{"compound": "monoclinic ZnCa2Se3", "space_group": "Cc", "method": "r2SCAN+rVV10", "max. principal κL (300 K, BTE, r2SCAN) [W m⁻¹ K⁻¹]": 2.13}
{"compound": "rhombohedral CaGeF6", "space_group": "R-3", "method": "r²SCAN", "max. principal κL (300 K, BTE, r2SCAN) [W m⁻¹ K⁻¹]": 1.67}
{"compound": "rhombohedral ordered Sn0.25Si0.75Te", "space_group": "R3m", "method": "r2SCAN+rVV10", "max. principal κL (300 K, BTE, r2SCAN) [W m⁻¹ K⁻¹]": 2.42}
{"compound": "rhombohedral WIn6O12", "space_group": "R-3", "method": "r²SCAN", "max. principal κL (300 K, BTE, r2SCAN) [W m⁻¹ K⁻¹]": 4.07}